{"compound": "Cd5HgS5Se", "space_group": "P3m1", "system": "at 0.5 gigapascals", "method": "SevenNet-0+D3(BJ) (machine-learned potential)", "volume [A^3/atom]": 25.8}
{"compound": "ZnSnN2 (zinc tin nitride)", "space_group": "P-6m2", "method": "LDA", "ΔEf [eV/atom]": 0.52}
{"compound": "LiMoS2", "space_group": "R-3m", "method": "r2SCAN", "DOS near EF (about ±0.2 eV) [states/eV per atom]": 0.574, "mean Fermi velocity ⟨vF⟩ [10⁵ m/s]": 3.963}
{"compound": "TiO2 (titanium dioxide)", "space_group": "P3221", "system": "under biaxial strain of -2.4% in the (11-20) plane", "expt.": "unstrained TiO2 (anatase, I41/amd): hole mass = 0.8 m_e (298 K)", "method": "r2SCAN", "remark": "doubtful", "directionally averaged hole effective mass (harmonic mean) [m_0]": 1.833}